Calculated properties

Task: estimate the LAK on r2SCAN geometries result for an O atom (neighbours Ga at 1.86 Å (which has 3 O), Zn at 1.88 Å (4 O), In at 2.23 Å (6 O), Zn at 2.31 Å (5 O); 2.87 Å from the defect) at interstitial H (charge -1; as H on metal; nearest metals Ga at 1.6 Å, Zn at 2.4 Å, Ga at 3.3 Å, Zn at 3.4 Å and Zn at 3.5 Å) in low-density non-crystalline InGaZnO4 (mass density 4.75 g/cm³) (remark: such values missed their lab check; a learned potential made the glass; usually not the lowest form at this charge).
Answer: nuclear quadrupole coupling constant C_Q of ¹⁷O 3.52 MHz and asymmetry parameter η of the electric field gradient tensor 0.33

Q: What does CCSD(T)//ωB97X-D3(BJ) give for the gas-phase dissociative electron attachment e⁻ + GeHEt2 → GeHEt⁻ + C2H5 (remark: not checked against measurements)?
A: The Eth (thermochemical, 0 K) is 1.16 eV.

Q: What does PBEsol ΔSCF on r2SCAN+rVV10 geometries give for a C atom (bonded to H and 2 C, and to 2 Mo of the surface; one of 2 alike) of intact adsorbed pyrrole on bare Mo(110) (coverage 0.89 per nm²) (remark: not checked against measurements)?
A: The core-level C 1s binding-energy shift (relative to C bonded to H and 2 C in gaseous pyrrole, after adding the adsorbate-free surface's work function) is -0.81 eV.

Q: What does harmonic transition-state theory on optB88-vdW//rev-vdW-DF2 give for SiCl2I2* → SiClI2* + Cl* on Si-terminated TiSi(210) (b < c < a) (remark: the same calculation in rev-vdW-DF2 missed its lab check on barriers; it probably has a faster way to split; no saddle was found on the path)?
A: The log10 of the backward rate constant in site⁻¹ s⁻¹ at 300 °C and unit coverages is 4.4 and the log10 of the reactive sticking probability at 300 °C is 0.0.

Task: estimate the rev-vdW-DF2 result for the reaction SiHF3* → SiF3* + H* on Si-terminated tetragonal MoSi2(112) (remark: this method missed its lab check).
Answer: Ea from the adsorbed reactant 0.67 eV and TS energy vs. gas-phase reactant 0.43 eV

Q: What does r2SCAN+rVV10 give for a short-circuited NiAl(110)/wurtzite AlN(0001)/NiAl(110) capacitor (8-cation-plane slab, NiAl of CsCl type strained in plane to fit the ferroelectric, abrupt interfaces, no domain walls, counting from the interface where P points into the film) (remark: not checked against measurements; the electrode is strained by up to 6.0%)?
A: The out-of-plane polar shift between the cation and anion sublattices at cation layer 7 is 0.60 Å and the out-of-plane polar shift between the cation and anion sublattices at cation layer 8 is 0.63 Å.

Q: What does HSE06-D3(BJ)//r2SCAN+rVV10 give for the reaction SiH2Br2(g) → SiH2Br* + Br* (dissociative adsorption) at the two atoms of one dimer (bare Si and bare Si) on otherwise passivated Si(001)-(2×1):Cl surface (calculated in a cell of 2.36 square nanometers) (remark: r2SCAN+rVV10 missed its lab check on barriers)?
A: The activation energy from the adsorbed state is 0.08 eV, the relative energy of the TS (separated reactants = 0) is -0.92 eV and the reverse barrier is 1.72 eV.

Task: estimate the DFT-PBEsol result for wurtzite GaN doped with 4.17% B on the cation sites ((0001) layer under equibiaxial strain of -2%, one Ga46B2N48 special quasi-random cell, domain-wall-free polarity inversion through the h-BN-like layered structure) (remark: not checked against measurements).
Answer: barrier height for polarization switching 600.9 meV per formula unit and energy of the polarization-reversed state with respect to the starting state, for a fixed dopant arrangement 0.0 meV per formula unit

Task: estimate the DFT-r2SCAN result for Co at the (11-23)[1-100] symmetric tilt grain boundary in hcp Ru (one solute atom per 0.83 nm²) (remark: this method missed its lab check).
Answer: lowest segregation energy, referenced to a substitutional site in bulk Ru (negative values favour segregation) -0.38 eV

Task: estimate the LAK + Boltzmann transport with a constant relaxation time result for LiPd (P-6m2) (relaxed using the r2SCAN functional) (remark: the same calculation in r2SCAN missed its lab check on Hall coefficients for a constant mean free path; so anisotropic that a polycrystal's value can lie far from the mean).
Answer: low-field ordinary Hall constant at 295 K for a field applied along the a direction (positive if hole-like) -1.23 ×10⁻¹⁰ m³/C, ordinary weak-field Hall coefficient at 295 K with the field along the c axis (negative for electron-like carriers) -1.86 ×10⁻¹⁰ m³/C and ordinary Hall effect (OHE) coefficient averaged over orientations at 295 K (weak field, negative for electrons) -1.44 ×10⁻¹⁰ m³/C

Q: What does B2GP-PLYP-D3(BJ)//ωB97X-D3(BJ) give for the gas-phase dissociative ionization e⁻ + YMe3 → YMe2⁺ + CH3 + 2 e⁻ (remark: not checked against measurements)?
A: The Eth (thermochemical, 0 K) is 8.46 eV.

Task: estimate the DFT-PBEsol result for the band of the bend of OH bonded to Si (mixed with the motion of the slab's own bonds; the lower in wavenumber of 2 such; one mode per cell) at the reacting site before the step O-SiH2I* + H2O → O-SiH2(OH)* + HI (earlier: SiH2I2 binds at O-H and loses I as HI) on α-cristobalite SiO2(101) surface with 4.9 single silanol groups per nm² (cell covering 1.6 square nanometres) (remark: such values missed their lab check in r2SCAN+rVV10; less sure, as it couples to atoms that were held).
Answer: wave number (harmonic) 808 cm^-1

Task: estimate the DFT-r2SCAN result for O_i in a-In-Ga-Zn-O (In:Ga:Zn = 2:1:2) (charge -2, as an oxide ion, with O bonded to Zn at 1.86 Å, In at 2.07 Å, Zn at 2.09 Å) (remark: a learned potential made the glass).
Answer: harmonic wavenumber of the highest localised defect vibration (host immobilised) 598 cm^-1 and Bader charge on that O atom -1.26 e

Task: estimate the r2SCAN+rVV10 result for a surface Al atom (bonded to 6 Ru and 4 Al, and to W of the adsorbate; 0.1 Å below the adsorbate-free surface's top heavy atom; one of 2 alike) beside reacted WCl6 (split into Cl4W (on Al and Ru) and 2 × Cl (on Al and Ru)) on pristine RuAl(110) (adsorbate coverage of 1.00 per nm²) (remark: other products may be lower).
Answer: shortest Al–Ru bond length 2.52 Å, longest Al–Ru bond length 2.63 Å, shortest Al-Al bond distance 2.91 Å, longest Al–Al bond 2.99 Å and substrate–adsorbate bond distance d(Al–W) 3.03 Å

Task: estimate the rev-vdW-DF2 result for Mg_Ti in TiSi2(111) (C54 phase, Si-terminated, site depth 1.0 Å) (a < b < c setting) (remark: this method missed its lab check on pure metals; the clean surface is partly reconstructed).
Answer: energy to replace one titanium atom with magnesium using the elemental solids as reservoirs 1.66 eV and energy of segregation from the corresponding site 4.7 Å deep to this site (negative if favorable) -1.11 eV

Q: What does HSE06 (partly with r2SCAN force constants) + T-matrix and Boltzmann transport give for the Al_i defect in gallium(III) arsenide (GaAs) (charge state +3, free-carrier scattering neglected, defect concentration 1 × 10²⁰ cm⁻³) (remark: the same calculation in r2SCAN missed its lab check on dopants that give free carriers; the defect's scattering is probably a little low)?
A: The average rate of phonon scattering by defects at 0.5 THz from bond-stiffness changes alone is 0.0082 ns⁻¹, the average rate of phonon scattering by defects at 1 THz from bond-stiffness changes alone is 0.20 ns⁻¹, the average rate of phonon scattering by defects at 1.5 THz from bond-stiffness changes alone is 3.0 ns⁻¹, the average rate of phonon scattering by defects at 2 THz from bond-stiffness changes alone is 62 ns⁻¹, the average rate of phonon scattering by defects at 3 THz from bond-stiffness changes alone is 54 ns⁻¹ and the average rate of phonon scattering by defects at 4 THz from bond-stiffness changes alone is 210 ns⁻¹.

Q: What does HSE06 on r2SCAN geometries give for a Ga atom (bonded to 4 O; 3.60 Å from the defect) at interstitial H (charge -1; as H on metal; nearest metals Zn at 1.5 Å, Ga at 2.1 Å, In at 3.3 Å, Zn at 3.4 Å and Ga at 3.5 Å) in a-InGaZnO (In:Ga:Zn = 1:2:1) (remark: such values missed their lab check; a learned potential made the glass; usually not the lowest form at this charge; includes a lasting rearrangement of the glass)?
A: The ⁷¹Ga quadrupolar coupling constant C_Q is -15.6 MHz.

Q: What does transition-state theory on CCSD(T)//PBE0-D3(BJ) give for the gas-phase reaction Se(NEt2)2 → Se(NHEt)(NEt2) + C2H4 (remark: not checked against measurements)?
A: The base-10 logarithm of the high-pressure limiting rate constant (in s⁻¹) at 200 °C is -16.1, the base-10 logarithm of the high-pressure limiting rate constant (in s⁻¹) at 300 °C is -10.9 and the base-10 logarithm of the high-pressure limiting rate constant (in s⁻¹) at 400 °C is -7.3.

Q: What does RPBE ΔSCF on r2SCAN+rVV10 geometries give for a surface Cu atom (bonded to 9 Cu, and to As of the adsorbate; 0.1 Å above the adsorbate-free surface's top heavy atom) beside intact adsorbed AsH3 on adsorbate-free Cu(111) (adsorbate coverage of 1.14 per nm²) (remark: its lab check passed, but had no case like this)?
A: The binding energy Eb of the copper 2p3/2 level with respect to the Fermi energy after calibration to one experimental line is 932.99 eV and the Cu 2p3/2 CLS relative to the substrate component is 0.18 eV.

Q: What does transition-state theory on HSE06-D3(BJ)//r2SCAN+rVV10 give for MoO2Cl2 adsorbed on hydroxylated m-ZrO2(-111) with 4.5 bridging OH/nm² (at a gas pressure of 10 Pa, in a 1.33 nm² simulation cell) (remark: not checked against measurements; includes a rearrangement of the surface)?
A: The log10(equilibrium coverage) of the molecularly adsorbed species at 250 °C, as a fraction of sites and with reactions neglected is 0.0.

Task: estimate the rev-vdW-DF2 result for CH3C(CH2)NCCH2(ads) on CoSi2(111) with Si termination (remark: this method missed its lab check).
Answer: adsorbate binding energy (negative = attractive) -2.35 eV and energy of formation from CH4(g), NH3(g) and H2(g) 5.14 eV

Task: estimate the CCSD(T)//ωB97X-D3(BJ) result for the gas-phase dissociative ionization e⁻ + GeCl(OMe) → GeCl⁺ + OCH3 + 2 e⁻ (remark: not checked against measurements).
Answer: Eth (thermochemical, 0 K) 11.37 eV

Task: estimate the DFT-r2SCAN result for an added Al atom (bonded to 2 O at 1.77 to 1.81 Å and 2 N at 1.86 to 1.90 Å; 0.9 Å outside the electrode's outer plane) at Al on Ti's site (0.9 Å outside the electrode's outer plane) in a stack of a-HfO2 between two TiN(001) contacts (5.2 extra O/nm²) (remark: one small model of the interface; the stack has a lower, rebuilt form; includes a wider rearrangement of the stack; atoms move off their sites).
Answer: ground-state QTAIM charge of Al 2.54 e

Q: What does r2SCAN + T-matrix and Boltzmann transport give for the Sn_Al defect in alpha-aluminium oxide (charge state +1, free-carrier scattering neglected, defect concentration 1 × 10²⁰ cm⁻³) (remark: this method missed its lab check on dopants that give free carriers; the defect's scattering is probably a little low)?
A: The average phonon-defect scattering rate at 2 THz is 1.2 ns⁻¹, the average phonon-defect scattering rate at 3 THz is 9.6 ns⁻¹, the average phonon-defect scattering rate at 4 THz is 78 ns⁻¹, the average phonon-defect scattering rate at 6 THz is 180 ns⁻¹, the average phonon-defect scattering rate at 8 THz is 100 ns⁻¹ and the average phonon-defect scattering rate at 12 THz is 120 ns⁻¹.